{"compound": "HfF4(-111)", "system": "reaction Hf* + 4 F* → Hf vacancy + HfF4(g) at a top Hf atom (originally bonded to 6 F), 1.78 nm² cell", "method": "RPBE//r2SCAN+rVV10", "remark": "not checked against measurements", "energy required for desorption of the etch product [eV]": 1.16}